| Crystal | Space group | Functional | Remark | net magnetization [μB/atom] |
|---|---|---|---|---|
| SrC2O2N2 | R3c | HSE | - | 0.00 |
| CuSnSi3As3 | Cm | r²SCAN | - | 0.00 |
| Cu2NiSi | P4/nmm | r²SCAN | - | 0.00 |
| Ca3N4 | C2/m | r²SCAN | - | 0.00 |
| PbSn2I6 | P-31m | HSE | - | 0.00 |
| Li2PbSiO4 | I-42m | r²SCAN | - | 0.00 |
| Ti2Mo2Au6N3 | R-3m | r²SCAN | - | 0.00 |
| MgPH | P21/m | HSE | - | 0.00 |
| SrBi2Se4 | R-3m | r2SCAN+rVV10 | - | 0.00 |
| Ti9Au2C6Cl4 | P-31m | r²SCAN | - | 0.00 |
| SrIr2 | P63/mmc | r²SCAN | - | 0.00 |
| Mo4Sb2O17 | P-1 | r²SCAN | - | 0.00 |
| TiOI2 | Cmc21 | r²SCAN | - | 0.00 |
| Na3Al2H6F3 | P63/m | r2SCAN+rVV10 | - | 0.00 |
| Nb3Mo7 | C2/m | r²SCAN | - | 0.00 |
| Cs2TeCl2F4 | C2/c | r²SCAN | - | 0.00 |
| Lu2Co(SO4)2(TeO3)2 | P-1 | r2SCAN+U | the magnetic order is undecided | 0.14 |
| InH2F5 | P21/m | HSE06+D3 | - | 0.00 |
| CuSc7Zr8N16 | P-3m1 | r²SCAN | - | 0.00 |
| Ca2Sn3GeP4 | R-3m | r²SCAN | - | 0.00 |
| Nb4In2C3 | P-3m1 | r2SCAN+rVV10 | - | 0.00 |
| ZnAu2SiS4 | P-42c | r2SCAN+rVV10 | - | 0.00 |
| ZrCo3B2 | R-3m | r²SCAN | - | 0.00 |
| LiBaYTe3 | Cmcm | r²SCAN | - | 0.00 |